In3GaTe2Se2 in P3m1
functional: PBE+D3(BJ)
shear modulus (Hill average): 14.20 GPa
Young's modulus (Hill average): 36.01 GPa
elastic constant C11: 57.78 GPa
elastic constant C12: 18.15 GPa
elastic constant C13: 12.63 GPa
elastic constant C33: 36.98 GPa

AlCu6Ge in Pmm2
functional: PBE
density of states within about 0.2 eV of the Fermi level: 0.276 states/eV per atom

Al5AsP4 in I-4m2
functional: PBE
lowest optical phonon at the zone centre (negative if imaginary): 86.85 cm⁻¹

As2GaIn2Sb in Imm2
functional: PBE
bulk modulus: 47 GPa